Simulation summary

adsorbed HCO on the iridium (211) surface already bearing 1.6 methylcyclopentadienyl groups per square nanometer, 1.82 nm² cell / rev-vdW-DF2 / minimum bond length from adsorbed-species carbon to surface iridium 1.93 Å / minimum bond length from adsorbed-species oxygen to surface iridium 2.12 Å / C–H bond length in the adsorbate 1.11 Å / C–O bond length in the adsorbate 1.28 Å